SnIr$_2$SrSb (P4/nmm) by DFT (r2SCAN) -> (ρλ)_max (worst transport axis) 44.3 ×10⁻¹⁶ Ω m²
Y3Ni7Rh2 (R-3m) by DFT (r2SCAN) -> (ρλ)_max (worst transport axis) 17.1 ×10⁻¹⁶ Ω m², spin polarisation of the current 15 %
AgMg (Pnma) by DFT (r2SCAN) -> (ρλ)_max (worst transport axis) 13.6 ×10⁻¹⁶ Ω m²
Sn$_3$PtY$_3$ (C2/m) by DFT (r2SCAN) -> (ρλ)_max (worst transport axis) 44.3 ×10⁻¹⁶ Ω m²
LaCoNi (P-6m2) by DFT (r2SCAN) -> (ρλ)_max (worst transport axis) 125 ×10⁻¹⁶ Ω m²
AlZnCu$_2$Pt$_2$Ti$_2$ (P-4m2) by DFT (r2SCAN) -> (ρλ)_max (worst transport axis) 14.9 ×10⁻¹⁶ Ω m²
Sr2Ni3AgAs4 (P-4m2) by DFT (r2SCAN) -> (ρλ)_max (worst transport axis) 34.9 ×10⁻¹⁶ Ω m²
V$_2$SeS$_3$ (Pm) by r2SCAN+rVV10 -> (ρλ)_max (worst transport axis) 298 ×10⁻¹⁶ Ω m², spin polarisation of the current -31 %